## Se$_4$SiY$_5$(100) slab (I4/m), 9.0 Å thick layer
r²SCAN results
specific surface energy: 1.0 J m-2

## AuGe$_2$Zr$_2$(100) slab (P4/mbm), 3.4 Å thick layer
PBEsol results
specific surface energy: 1.6 J m-2

## Se$_3$SiY$_4$(100) slab (I4/mmm), 5.7 Å thick layer
SG4 results
remark: doubtful: it includes the strain energy of another functional's geometry
specific surface energy: 0.7 J m-2

## AgAlCu$_2$(100) slab (Pmmn), 12.9 Å thick layer
MACE-MPA-0 (machine-learned potential) results
specific surface energy: 1.1 J m-2

## MgN$_2$Ta(101) slab (I4$_1$/amd), 3.8 Å thick layer
HSE06 results
remark: doubtful: it includes the strain energy of another functional's geometry
specific surface energy: 2.4 J m-2

## BCNa(11$\bar{2}$0) slab (P6$_3$/mmc), 5.6 Å thick layer
HISS results
remark: doubtful: it includes the strain energy of another functional's geometry
specific surface energy: 1.5 J m-2

## AuZr$_8$(001) slab (I4/mmm), 8.4 Å thick layer
HSE06 results
remark: doubtful: it includes the strain energy of another functional's geometry
specific surface energy: 1.5 J m-2

## Ba2CdAsBi (Cmc21), (110) surface, 13.7 Å film
LDA results
remark: doubtful: it includes the strain energy of another functional's geometry
specific surface energy: 0.8 J m-2

## D024 Pt$_3$Zr(0001) slab (P6$_3$/mmc), 20.8 Å thick layer
SG4 results
remark: doubtful: it includes the strain energy of another functional's geometry
specific surface energy: 2.2 J m-2

## Ag$_2$GaY$_8$(100) slab (C2/m), 8.4 Å thick layer
PBEsol results
specific surface energy: 1.2 J m-2

## ScInS2 (R-3m), (11-20) surface, 5.5 Å film
HSE06 results
specific surface energy: 0.7 J m-2

## Sr2PbO4-type dicadmium stannate(110) slab, 9.7 Å thick layer
MACE-MPA-0+D3(BJ) (machine-learned potential) results
specific surface energy: 1.4 J m-2